Calculated properties

Q: What does PBEsol + transition-state theory with r2SCAN vibrations give for the Al surface vacancy on Al-terminated D0_22-Al₃Ta(101) (ideal cut, lowest-energy termination) (remark: the same calculation in r2SCAN missed its lab check on pure metals' adatoms; this ideal face wouldn't be stable in equilibrium)?
A: The log10 of the defect diffusion coefficient along [010] in cm²/s at 300 °C is -9.3, the common logarithm of the surface mass-transport product δD (cm³/s) for diffusion along [010] in stoichiometric material at 100 °C is -26.5, the common logarithm of the surface mass-transport product δD (cm³/s) for diffusion along [010] in stoichiometric material at 300 °C is -21.1 and the common logarithm of the surface mass-transport product δD (cm³/s) for diffusion along [010] in stoichiometric material at 400 °C is -19.6.

Task: estimate the RPBE + transition-state theory with r2SCAN vibrations result for the Mo vacancy on Al/Mo-terminated A15 Mo3Al(100) (ideal cut, lowest-energy termination) (remark: the same calculation in r2SCAN missed its lab check on pure metals' adatoms; a lower path may exist; this ideal face wouldn't be stable in equilibrium).
Answer: log10 of the defect diffusion coefficient in cm²/s at 300 °C along the slower of two orthogonal surface directions -24.8, base-10 logarithm of the surface mass diffusivity δD in cm³/s for the stoichiometric crystal at 100 °C, along the slower of two orthogonal in-plane directions -58.1, base-10 logarithm of the surface mass diffusivity δD in cm³/s for the stoichiometric crystal at 300 °C, along the slower of two orthogonal in-plane directions -40.9 and base-10 logarithm of the surface mass diffusivity δD in cm³/s for the stoichiometric crystal at 400 °C, along the slower of two orthogonal in-plane directions -36.1

Q: What does PBEsol + transition-state theory with r2SCAN vibrations give for an adsorbed Si atom on C49 HfSi₂(021) with Si termination (ideal cut) (remark: the same calculation in r2SCAN missed its lab check on pure metals' adatoms; another, rearranged cut of this plane is lower; this ideal face wouldn't be stable in equilibrium)?
A: The log10 of the defect diffusion coefficient along [100] in cm²/s at 300 °C is -3.8.

Task: estimate the PBEsol + transition-state theory with r2SCAN vibrations result for the Ta surface vacancy on CuAl₂-structured Ta₂Si(110) with mixed Si–Ta termination (ideal cut, lowest-energy termination) (remark: the same calculation in r2SCAN missed its lab check on pure metals' adatoms; this ideal face wouldn't be stable in equilibrium).
Answer: log10 of the defect diffusion coefficient along [001] in cm²/s at 300 °C -28.8, common logarithm of the surface mass-transport product δD (cm³/s) for diffusion along [001] in stoichiometric material at 100 °C -54.4, common logarithm of the surface mass-transport product δD (cm³/s) for diffusion along [001] in stoichiometric material at 300 °C -38.8 and common logarithm of the surface mass-transport product δD (cm³/s) for diffusion along [001] in stoichiometric material at 400 °C -34.5

Q: What does PBEsol + transition-state theory with r2SCAN vibrations give for Al vacancy in Al2Y (Fd-3m) (remark: the same calculation in r2SCAN missed its lab check on diffusion in compounds)?
A: The lg D of the migrating defect, D in cm² s⁻¹, 300 °C is -9.1.

Task: estimate the PBEsol + transition-state theory with r2SCAN vibrations result for the Sc adatom on Al-terminated L12 Al3Sc(110) (ideal cut, lowest-energy termination) (remark: the same calculation in r2SCAN missed its lab check on pure metals' adatoms; its lowest form is Sc on Al's site plus Al adatom).
Answer: base-10 logarithm of the defect diffusion coefficient (cm²/s) across [001] at 300 °C -10.3, log₁₀ δD (surface mass transport, cm³/s, 100 °C, across [001], stoichiometric) -32.7, log₁₀ δD (surface mass transport, cm³/s, 300 °C, across [001], stoichiometric) -24.5 and log₁₀ δD (surface mass transport, cm³/s, 400 °C, across [001], stoichiometric) -22.2

Q: What does RPBE + transition-state theory with r2SCAN vibrations give for the vacancy left by removing one Al atom from the Al-terminated (210) surface of CsCl-type RhAl (ideal cut, lowest-energy termination) (remark: the same calculation in r2SCAN missed its lab check on pure metals' adatoms)?
A: The base-10 logarithm of the defect diffusion coefficient (cm²/s) across [001] at 300 °C is -18.9, the log₁₀ δD (surface mass transport, cm³/s, 100 °C, across [001], stoichiometric) is -39.9, the log₁₀ δD (surface mass transport, cm³/s, 300 °C, across [001], stoichiometric) is -28.8 and the log₁₀ δD (surface mass transport, cm³/s, 400 °C, across [001], stoichiometric) is -25.8.

Q: What does PBEsol + transition-state theory with r2SCAN vibrations give for the Cu adatom on Al-terminated θ-CuAl2(001) (ideal cut, lowest-energy termination) (remark: the same calculation in r2SCAN missed its lab check on pure metals' adatoms)?
A: The common logarithm of the diffusion coefficient of the individual defect in cm²/s at 300 °C is -6.8, the log10 of the surface diffusion coefficient for mass transport times layer thickness, δD_s in cm³/s, at 100 °C for the stoichiometric crystal is -26.4, the log10 of the surface diffusion coefficient for mass transport times layer thickness, δD_s in cm³/s, at 300 °C for the stoichiometric crystal is -20.6 and the log10 of the surface diffusion coefficient for mass transport times layer thickness, δD_s in cm³/s, at 400 °C for the stoichiometric crystal is -19.0.

Task: estimate the PBEsol + transition-state theory with r2SCAN vibrations result for a Si vacancy defect (Vac(Si)) in lutetium monosilicide (Cmcm, no. 63) (remark: the same calculation in r2SCAN missed its lab check on diffusion in compounds; a lower path may exist).
Answer: log₁₀ of the defect's own diffusivity parallel to b (cm²/s, not multiplied by defect concentration) at 300 °C -37.4

Q: What does r2SCAN + transition-state theory with r2SCAN vibrations give for a Ti self-interstitial (Tiᵢ) in titanium trialuminide (I4/mmm, no. 139) (D022 structure) (remark: this method missed its lab check on diffusion in compounds; its lowest form is Ti on Al's site plus Al interstitial; uses lower magnetic states in which it wasn't relaxed)?
A: The log10 of the defect diffusivity in the basal plane in cm²/s at 300 °C is -19.1.

Task: estimate the r2SCAN + transition-state theory with r2SCAN vibrations result for the silicon vacancy on the silicon-terminated (010) face of C49-type TiSi₂ (ideal cut, lowest-energy termination) (remark: this method missed its lab check on pure metals' adatoms; this ideal face wouldn't be stable in equilibrium).
Answer: log10 of the defect diffusion coefficient along [100] in cm²/s at 300 °C -7.0, common logarithm of the surface mass-transport product δD (cm³/s) for diffusion along [100] in stoichiometric material at 100 °C -23.3, common logarithm of the surface mass-transport product δD (cm³/s) for diffusion along [100] in stoichiometric material at 300 °C -19.3 and common logarithm of the surface mass-transport product δD (cm³/s) for diffusion along [100] in stoichiometric material at 400 °C -18.2

Task: estimate the r2SCAN + transition-state theory with r2SCAN vibrations result for platinum-on-aluminum-site plus aluminum monovacancy pair in platinum dialuminide (Fm-3m, no. 225) (remark: this method missed its lab check on diffusion in compounds; its lowest form is 2 × Al vacancy plus Pt interstitial; a lower path may exist).
Answer: lg D of the migrating defect, D in cm² s⁻¹, 300 °C -16.1

Task: estimate the RPBE + transition-state theory with r2SCAN vibrations result for interstitial Al in Al3Nb (I4/mmm) (D022 structure) (remark: the same calculation in r2SCAN missed its lab check on diffusion in compounds).
Answer: log10 of the defect diffusion coefficient along the c axis in cm²/s at 300 °C -14.5

Q: What does r2SCAN + transition-state theory with r2SCAN vibrations give for the Al vacancy on Al-terminated Cmmm Al2Ti(001) (ideal cut, lowest-energy termination, with the a axis shorter than b) (remark: this method missed its lab check on pure metals' adatoms; uses lower magnetic states in which it wasn't relaxed; this ideal face wouldn't be stable in equilibrium)?
A: The base-10 logarithm of the defect diffusion coefficient (cm²/s) across [100] at 300 °C is -7.3, the log₁₀ δD (surface mass transport, cm³/s, 100 °C, across [100], stoichiometric) is -26.4, the log₁₀ δD (surface mass transport, cm³/s, 300 °C, across [100], stoichiometric) is -20.3 and the log₁₀ δD (surface mass transport, cm³/s, 400 °C, across [100], stoichiometric) is -18.6.

Task: estimate the r2SCAN + transition-state theory with r2SCAN vibrations result for an Al vacancy defect (Vac(Al)) in Al₂Lu (Fd-3m, no. 227) (remark: this method missed its lab check on diffusion in compounds).
Answer: lg D of the migrating defect, D in cm² s⁻¹, 300 °C -9.5

Q: What does r2SCAN + transition-state theory with r2SCAN vibrations give for a Zr self-interstitial (Zrᵢ) in zirconium disilicide (Cmcm, no. 63) (remark: this method missed its lab check on diffusion in compounds; a lower path may exist)?
A: The log10 of the defect diffusion coefficient along the c axis in cm²/s at 300 °C is -7.6.

Task: estimate the RPBE + transition-state theory with r2SCAN vibrations result for a single Al vacancy at the Al-terminated I4/mmm-Al₄Ca(101) surface (ideal cut, lowest-energy termination) (remark: the same calculation in r2SCAN missed its lab check on pure metals' adatoms; the barrier is too low for transition-state theory; this ideal face wouldn't be stable in equilibrium).
Answer: log10 of the defect diffusion coefficient along [010] in cm²/s at 300 °C -2.5, common logarithm of the surface mass-transport product δD (cm³/s) for diffusion along [010] in stoichiometric material at 100 °C -14.3, common logarithm of the surface mass-transport product δD (cm³/s) for diffusion along [010] in stoichiometric material at 300 °C -12.2 and common logarithm of the surface mass-transport product δD (cm³/s) for diffusion along [010] in stoichiometric material at 400 °C -11.6

Task: estimate the r2SCAN + transition-state theory with r2SCAN vibrations result for a single Al vacancy on Al₂Ca(100) (C15 phase, Ca termination) (ideal cut, lowest-energy termination) (remark: this method missed its lab check on pure metals' adatoms; its lowest form is Ca vacancy plus Ca on Al's site; uses lower magnetic states in which it wasn't relaxed; this ideal face wouldn't be stable in equilibrium).
Answer: log10 of the defect diffusion coefficient in cm²/s at 300 °C along the slower of two orthogonal surface directions -16.8, base-10 logarithm of the surface mass diffusivity δD in cm³/s for the stoichiometric crystal at 100 °C, along the slower of two orthogonal in-plane directions -37.2, base-10 logarithm of the surface mass diffusivity δD in cm³/s for the stoichiometric crystal at 300 °C, along the slower of two orthogonal in-plane directions -27.5 and base-10 logarithm of the surface mass diffusivity δD in cm³/s for the stoichiometric crystal at 400 °C, along the slower of two orthogonal in-plane directions -24.8

Q: What does r2SCAN + transition-state theory with r2SCAN vibrations give for molybdenum-on-aluminum-site plus aluminum monovacancy pair in Al₅Mo (R-3c, no. 167) (remark: this method missed its lab check on diffusion in compounds)?
A: The log10 of the defect diffusivity in the basal plane in cm²/s at 300 °C is -17.3.

Task: estimate the r2SCAN + transition-state theory with r2SCAN vibrations result for an Al self-interstitial (Alᵢ) in Ru₂Al₃ (I4/mmm, no. 139) (remark: this method missed its lab check on diffusion in compounds; the barrier is too low for transition-state theory; uses lower magnetic states in which it wasn't relaxed).
Answer: log10 of the defect diffusivity in the basal plane in cm²/s at 300 °C -3.5

Q: What does r2SCAN + transition-state theory with r2SCAN vibrations give for the Mo adatom on Mo/Si-terminated A15 Mo3Si(100) (ideal cut, lowest-energy termination) (remark: this method missed its lab check on pure metals' adatoms)?
A: The log10 of the single-defect diffusivity D in cm²/s at T = 300 °C along the faster of two orthogonal in-plane directions is -17.7, the log10 δD (surface mass transport, cm³/s, 100 °C, faster of two perpendicular surface axes, stoichiometric crystal) is -51.1, the log10 δD (surface mass transport, cm³/s, 300 °C, faster of two perpendicular surface axes, stoichiometric crystal) is -36.7 and the log10 δD (surface mass transport, cm³/s, 400 °C, faster of two perpendicular surface axes, stoichiometric crystal) is -32.7.

Q: What does RPBE + transition-state theory with r2SCAN vibrations give for the copper vacancy on the (100)-oriented surface of C2/m-structured CuAl with both Al and Cu in the terminating layer (ideal cut, lowest-energy termination, cell with β = 125°) (remark: the same calculation in r2SCAN missed its lab check on pure metals' adatoms; this ideal face wouldn't be stable in equilibrium)?
A: The log10 of the defect diffusion coefficient along [0-10] in cm²/s at 300 °C is -9.1.

Task: estimate the r2SCAN + transition-state theory with r2SCAN vibrations result for an Al self-interstitial (Alᵢ) in Cu₂Al₃ (P-3m1, no. 164) (remark: this method missed its lab check on diffusion in compounds).
Answer: log10 of the defect diffusivity in the basal plane in cm²/s at 300 °C -7.2

Q: What does r2SCAN + transition-state theory with r2SCAN vibrations give for the Si vacancy on Ni/Si-terminated δ-Ni2Si(101) (ideal cut, lowest-energy termination) (remark: this method missed its lab check on pure metals' adatoms; may include the magnetism of the slab's underside; uses lower magnetic states in which it wasn't relaxed)?
A: The log10 of the defect diffusion coefficient along [010] in cm²/s at 300 °C is -15.4, the common logarithm of the surface mass-transport product δD (cm³/s) for diffusion along [010] in stoichiometric material at 100 °C is -42.4, the common logarithm of the surface mass-transport product δD (cm³/s) for diffusion along [010] in stoichiometric material at 300 °C is -31.0 and the common logarithm of the surface mass-transport product δD (cm³/s) for diffusion along [010] in stoichiometric material at 400 °C is -27.8.

Q: What does RPBE + transition-state theory with r2SCAN vibrations give for Si vacancy in CoSi (P213) (remark: the same calculation in r2SCAN missed its lab check on diffusion in compounds; the vibrations' electronic state is unsure)?
A: The lg D of the migrating defect, D in cm² s⁻¹, 300 °C is -9.4.

Q: What does RPBE + transition-state theory with r2SCAN vibrations give for Al vacancy in Al3Ni (Pnma) (remark: the same calculation in r2SCAN missed its lab check on diffusion in compounds)?
A: The log10 of the defect diffusion coefficient along the c axis in cm²/s at 300 °C is -5.2.

Task: estimate the r2SCAN + transition-state theory with r2SCAN vibrations result for aluminum-on-rhenium-site plus rhenium monovacancy pair in Re₂Al (I4/mmm, no. 139) (remark: this method missed its lab check on diffusion in compounds; uses lower magnetic states in which it wasn't relaxed).
Answer: log10 of the defect diffusivity in the basal plane in cm²/s at 300 °C -24.0

Task: estimate the r2SCAN + transition-state theory with r2SCAN vibrations result for the Si adatom on Si-terminated fluorite CoSi2(311) (ideal cut, lowest-energy termination) (remark: this method missed its lab check on pure metals' adatoms; the vibrations may not be converged with the k-points; this ideal face wouldn't be stable in equilibrium).
Answer: base-10 logarithm of the defect diffusion coefficient (cm²/s) across [0-11] at 300 °C -9.2

Task: estimate the r2SCAN + transition-state theory with r2SCAN vibrations result for the Cu vacancy on fcc Cu(331) (ideal cut) (remark: this method missed its lab check on pure metals' adatoms).
Answer: base-10 logarithm of the defect diffusion coefficient (cm²/s) across [-110] at 300 °C -10.8, log10 of the surface diffusivity δD_s perpendicular to [-110] in cm³/s at 100 °C -28.9, log10 of the surface diffusivity δD_s perpendicular to [-110] in cm³/s at 300 °C -21.4 and log10 of the surface diffusivity δD_s perpendicular to [-110] in cm³/s at 400 °C -19.3

Task: estimate the PBEsol + transition-state theory with r2SCAN vibrations result for an Al self-interstitial (Alᵢ) in Al₂Sc (Fd-3m, no. 227) (remark: the same calculation in r2SCAN missed its lab check on diffusion in compounds; a lower path may exist).
Answer: lg D of the migrating defect, D in cm² s⁻¹, 300 °C -3.0

Q: What does RPBE + transition-state theory with r2SCAN vibrations give for platinum-on-aluminum-site plus aluminum monovacancy pair in PtAl (P2₁3, no. 198) (remark: the same calculation in r2SCAN missed its lab check on diffusion in compounds)?
A: The lg D of the migrating defect, D in cm² s⁻¹, 300 °C is -11.7.

Task: estimate the r2SCAN + transition-state theory with r2SCAN vibrations result for the Si vacancy on Ni/Si-terminated fluorite NiSi2(331) (ideal cut, lowest-energy termination) (remark: this method missed its lab check on pure metals' adatoms; this ideal face wouldn't be stable in equilibrium).
Answer: log10 of the defect diffusion coefficient along [-110] in cm²/s at 300 °C -10.4